Calculated properties

With r2SCAN meta-GGA, we obtain for SnSi4C in Imm2 (remark: without LO-TO splitting) a top optical phonon of 557 cm-1. Calculations on triclinic ordered AgHg2BSe1.5S2.5 in P1 with HSE06 hybrid DFT yield a density of 6.766 g/cm³, a mean distance to the nearest neighbour of 2.192 Å, a lattice constant a of 6.521 Å, a lattice constant b of 6.743 Å, a lattice constant c of 8.021 Å and a mean distance from S to its nearest neighbour of 1.923 Å. With DFT (PBEsol), we obtain for trigonal AlB5N6 in P3m1 (under 10 GPa pressure) a volume of 6.4 Å³/atom. With DFT (PBEsol), we obtain for rhombohedral Ca3SeO6 in R-3 a hole mass (harmonic mean over directions) of 2.201 m_e, a shear modulus (Hill average) of 57.71 GPa, a Young's modulus (Hill average) of 149.2 GPa, an elastic constant C11 of 223.4 GPa, an elastic constant C12 of 83.94 GPa and an elastic constant C13 of 63.27 GPa.